ZrN (zirconium mononitride) (space group P6₃/mmc, #194) by DFT-PBEsol => theoretical density 7.41 g/cm3, E_compound − E_competing phases -100 meV per atom, density of states at the Fermi level 0.13 per eV per atom [experiment: ZrN (fcc, Fm-3m): density = 7.09 g/cm³]
K₆Bi₂O (space group Amm2, #38) by r2SCAN+rVV10 => magnetic moment per atom 0.0 Bohr magnetons per atom
Sn₂GeO₆ (space group P4₂/mnm, #136) by evGW0 => computed energy gap 3.7 eV
Cu₂ReCl₆ (space group R-3, #148) by optB88-vdW => formation energy from the elements -0.7 eV per atom
RbY₃Hf₂O₉ (space group P2₁, #4) by r2SCAN+rVV10 => elastic shear modulus 70 GPa, elastic modulus 179 GPa
BiW₂O₆ (space group C2/c, #15) by DFT-r2SCAN => elastic shear modulus 86 GPa, elastic modulus 215 GPa
KGaTi3O8 (space group P2/m) by r2SCAN, with faces that a learned potential relaxed and DFT didn't => E_f (5 nm NP, from slabs relaxed by MLIP, not DFT) -2.873 eV per atom
VRhGa₂ (space group Pmmn, #59) by DFT-r2SCAN => theoretical density 8.69 g/cm3, cohesive energy 4.41 eV per atom, density of states at the Fermi level 0.488 per eV per atom
MgRhSb (space group F-43m, #216), (111) slab by r2SCAN+rVV10 => E_surf 1.2 J m⁻²
Rb₂Li₂SeS (space group P4mm, #99) by r2SCAN+rVV10 => formation energy from the elements -1.4 eV per atom
LaHfN₂ (space group R-3m, #166), (10-14) slab by DFT-r2SCAN => E_surf 1.1 J m⁻²
Mg₃AsI₃ (space group P-3m1, #164) by DFT-r2SCAN => magnetic moment per atom 0.0 Bohr magnetons per atom
Cs₂Cu₃Au₃S₄ (space group P-3m1, #164), (02-21) slab by r2SCAN+rVV10 => E_surf 0.6 J m⁻²
BiTe2 (space group C2/m) by r2SCAN+D4 => magnetic moment per atom 0.0 Bohr magnetons per atom
BaSnN₂ (space group R-3m, #166) by r2SCAN+rVV10 => theoretical density 7.47 g/cm3, E_compound − E_competing phases 269 meV per atom, cohesive energy 4.10 eV per atom
Ba4AgHgGeSb (space group P4/mmm) by DFT-r2SCAN => formation energy from the elements -0.7 eV per atom
KZr2O2N (space group P63mc) by DFT-PBEsol => elastic shear modulus 88 GPa, elastic modulus 220 GPa
GeV₂O₇ (space group Pa-3, #205) by r2SCAN+U => elastic shear modulus 42 GPa, elastic modulus 102 GPa
Li₄₈MoO₂₂N (space group Pm, #6) by DFT-HSE06 => computed energy gap 2.7 eV
InMo(PO₄)₃ (space group R-3, #148) by DFT-r2SCAN => magnetic moment per atom 0.0 Bohr magnetons per atom
MoGa₂Al₂ (space group Pn-3m, #224) by a learned potential, on a structure that the potential relaxed and DFT didn't => volume of the MLFF-optimized structure without DFT optimization 19.95 Å^3/atom, MLIP formation energy (MLIP-relaxed structure, no DFT relaxation) -0.119 eV per atom, energy relative to competing phases from a machine-learning potential, on a geometry optimized with the potential but not with DFT 127 meV per atom
LaZnSbO (space group R-3m) by DFT-HSE06 => computed minimum direct band gap 0.97 eV, computed band gap including spin-orbit coupling 0.64 eV, theoretical density 6.41 g/cm3, E_compound − E_competing phases 81 meV per atom
Sr₂GeSi₇O₁₈ (space group P1, #1) by DFT-r2SCAN => computed energy gap 5.0 eV
Sc₃ON₂ (space group C2/m, #12) by DFT-r2SCAN => elastic shear modulus 155 GPa, elastic modulus 372 GPa